amorphous Al2O3 surface with an OH density of 7.2 nm⁻², reaction [C6H5O3P]H* + MoCl5 → [C6H5O3P]MoCl4* + HCl at a full inhibitor layer of phenylphosphonic acid (bound by PhPO3H2 + OH* → PC6H6O3* + H2O; 3.6 per nm²), less one molecule per cell,, supercell area of 1.11 nm²
functional: HSE06-D3(BJ)//r2SCAN+rVV10
remark: not checked against measurements; an unconfirmed saddle; one patch of a glass that a learned potential made; the reference layer relaxed to a lower form; the slab has a lower form
energy of the transition state with respect to the separated reactants: 1.04 eV
activation energy from the adsorbed state: 2.30 eV

clean TiN(100), reaction [C7H8N]* + MoCl5 → Cl* + [C7H8N]MoCl4 at a full inhibitor layer of p-toluidine (bound by toluidine → C7H8N* + ½ H2; 5.6 per nm²), supercell area of 1.78 nm²
functional: rev-vdW-DF2//r2SCAN+rVV10
remark: not checked against measurements; from a constrained structure, not a true saddle
energy of the transition state with respect to the separated reactants: 6.98 eV

amorphous HfO2 surface with an OH density of 6.7 nm⁻², reaction [C6H5N]H* + LaCp3 → [C6H5N]La(C5H5)2* + CpH (LaCp3 = tris(cyclopentadienyl)lanthanum) at a full inhibitor layer of aniline (bound by aniline + OH* → C6H6N* + H2O; 4.2 per nm²), less one molecule per cell,, supercell area of 1.19 nm²
functional: r2SCAN+rVV10
remark: not checked against measurements; one patch of a glass that a learned potential made
energy of the transition state with respect to the separated reactants: 0.83 eV
activation energy from the adsorbed state: 1.99 eV
reaction energy from the separated reactants to the adsorbed products: 0.71 eV
reaction energy from the separated reactants to the separated products: 0.36 eV

clean Ru(0001) surface, reaction C7H5O* + H2 → benzaldehyde + H* at a full inhibitor layer of benzaldehyde (bound by benzaldehyde → C7H5O* + ½ H2; 2.5 per nm²), supercell area of 1.57 nm²
functional: optB88-vdW//r2SCAN+rVV10
remark: r2SCAN+rVV10 missed its lab check on layers' densities and losses
energy of the transition state with respect to the separated reactants: 0.12 eV
largest barrier from any local minimum along the path: 0.17 eV
reaction energy from the separated reactants to the adsorbed products: -0.71 eV
reaction energy from the separated reactants to the separated products: 1.95 eV
desorption energy of the gaseous by-product: 2.66 eV

model ruthenium native oxide, disordered RuO2 on Ru(0001), OH density 3.8 per nm², reaction O-H* + HfCpCl3 → O-Hf(C5H5)Cl2* + HCl (HfCpCl3 = trichloro(cyclopentadienyl)hafnium), supercell area of 1.57 nm²
functional: rev-vdW-DF2//r2SCAN+rVV10
remark: r2SCAN+rVV10 missed its lab check on barriers; a higher saddle may lie on the way; its electronic state is in doubt; one patch of a glass that a learned potential made; other bonds change too
energy of the transition state with respect to the separated reactants: -0.17 eV

bare TaN(100) (cubic, distorted), reaction butanal → C4H7O* + H* (by C-H scission, on the surface's metal atoms), supercell area of 1.54 nm²
functional: rev-vdW-DF2//r2SCAN+rVV10
remark: r2SCAN+rVV10 missed its lab check on barriers; a lower path may exist; a structure isn't fully relaxed; its electronic state is in doubt; the ideal slab's distortion is peculiar to this cell
energy of the transition state with respect to the separated reactants: -1.22 eV

unpassivated (010)-oriented NiSi (Pnma axes, with b the smallest lattice constant), reaction MoO2Cl2 → MoOCl2* + O*, supercell area of 1.13 nm²
functional: rev-vdW-DF2//r2SCAN+rVV10
remark: r2SCAN+rVV10 missed its lab check on barriers; other bonds change too; the slab has a lower form
energy of the transition state with respect to the separated reactants: -1.64 eV

amorphous SiO2 surface with an OH density of 4.1 nm⁻², reaction CCTBA → Co2(CO)5(C6H10)* + CO (CCTBA = dicobalt hexacarbonyl tert-butylacetylene) at a full inhibitor layer of (dimethylamino)trimethylsilane (bound by SiMe3(NMe2) + H* → SiC3H9* + C2H7N; 2.8 per nm²), supercell area of 1.45 nm²
functional: r2SCAN+rVV10
remark: not checked against measurements; from a constrained structure, not a true saddle; one patch of a glass that a learned potential made; the slab has a lower form
energy of the transition state with respect to the separated reactants: 3.75 eV
activation energy from the adsorbed state: 4.38 eV
ΔE_TS, inhibited minus uninhibited surface, each at its best site: 3.05 eV

clean Cu(111) surface, reaction [C8H17O3P]H* + HfCp(NMe2)3 → [C8H17O3P]Hf(C5H5)(NMe2)2* + HNMe2 (HfCp(NMe2)3 = (cyclopentadienyl)tris(dimethylamido)hafnium) at a full inhibitor layer of octylphosphonic acid (bound by OctPO3H2 → PC8H18O3* + ½ H2; 5.4 per nm²), supercell area of 1.48 nm²
functional: optB88-vdW//r2SCAN+rVV10
remark: not checked against measurements; from a constrained structure, not a true saddle
energy of the transition state with respect to the separated reactants: 10.59 eV
activation energy from the adsorbed state: 11.36 eV

clean W(110) surface, reaction HfCl4 → HfCl3* + Cl* at a full inhibitor layer of (3-aminopropyl)triethoxysilane (bound by APTES → SiC7H18NO2* + C2H5O*; 1.3 per nm²), less one molecule per cell,, supercell area of 1.48 nm²
functional: optB88-vdW//r2SCAN+rVV10
remark: not checked against measurements
energy of the transition state with respect to the separated reactants: -2.79 eV
activation energy from the adsorbed state: 0.20 eV
ΔE_TS, inhibited minus uninhibited surface, each at its best site: -0.34 eV
reaction energy from the separated reactants to the adsorbed products: -2.82 eV

clean Rh(111) surface, reaction Ru(EtCp)2 → Ru(EtCp)* + EtCp* (Ru(EtCp)2 = bis(ethylcyclopentadienyl)ruthenium) at a full inhibitor layer of (dimethylamino)trimethylsilane (bound by SiMe3(NMe2) → SiC5H14N* + ½ H2; 2.0 per nm²), less one molecule per cell,, supercell area of 0.99 nm²
functional: r2SCAN+rVV10
remark: not checked against measurements; from a constrained structure, not a true saddle; r2SCAN+rVV10's magnetism here may be an artefact
energy of the transition state with respect to the separated reactants: 0.12 eV
ΔE_TS, inhibited minus uninhibited surface, each at its best site: 2.63 eV

clean NiAl(110), reaction [C4H9S]* + HfCl4 → Cl* + [C4H9S]HfCl3 at a full inhibitor layer of butanethiol (bound by BuSH → C4H9S* + ½ H2; 6.5 per nm²), supercell area of 0.92 nm²
functional: rev-vdW-DF2//r2SCAN+rVV10
remark: not checked against measurements; a higher saddle may lie on the way; an inhibitor lifts off the surface, over an unknown barrier; an unconfirmed saddle
energy of the transition state with respect to the separated reactants: 1.10 eV
activation energy from the adsorbed state: 1.40 eV

bare Mo(110), reaction Al(iBu)3 → Al(iBu)2* + iBu* (Al(iBu)3 = triisobutylaluminium) at a full inhibitor layer of aniline (bound by aniline → C6H6N* + ½ H2; 2.6 per nm²), 1.54 nm² cell
functional: r2SCAN+rVV10
remark: not checked against measurements; from a constrained structure, not a true saddle
energy of the transition state with respect to the separated reactants: 3.03 eV
activation energy from the adsorbed state: 4.18 eV
ΔE_TS, inhibited minus uninhibited surface, each at its best site: 5.95 eV

Cu2O(100) with 5.6 bridging OH per nm² (a model of copper's native oxide), carrying the product of O-H* + Ru(dmpd)2 → O-Ru(dmpd)* + Hdmpd, reaction Ru(dmpd)* + H2 → RuH* + Hdmpd, supercell area of 1.43 nm²
functional: r2SCAN+rVV10
remark: not checked against measurements; a spin crossing wasn't calculated; the precursor's own reaction is doubtful; the reference surface relaxed to a lower form
energy of the transition state with respect to the separated reactants: -0.06 eV

amorphous Si3N4 with 4.3 NH2 and 4.3 NH per nm², carrying the product of RuCpEt(CO)2 → RuC9H10O2* (with new covalent bonds), reaction Ru(C5H5)Et(CO)2* + H2 → RuH(C5H5)(CO)2* + C2H6, supercell area of 1.16 nm²
functional: HSE06-D3(BJ)//r2SCAN+rVV10
remark: not checked against measurements; a higher saddle may lie on the way; an approximate top, which may be no true saddle; its edge-sharing tetrahedra may be unusually reactive; one patch of a glass that a learned potential made; the reference surface relaxed to a lower form; the slab has a lower form
energy of the transition state with respect to the separated reactants: 1.79 eV

OH-terminated a-WO3 (4.1 OH/nm²) as a model for tungsten native oxide, reaction [C2H5O]* + MoCl5 → Cl* + [C2H5O]MoCl4 at a full inhibitor layer of ethanol (bound by EtOH + OH* → C2H5O* + H2O; 3.4 per nm²), supercell area of 1.46 nm²
functional: rev-vdW-DF2//r2SCAN+rVV10
remark: not checked against measurements; a higher saddle may lie on the way; an unconfirmed saddle; one patch of a glass that a learned potential made
energy of the transition state with respect to the separated reactants: 0.94 eV
activation energy from the adsorbed state: 1.80 eV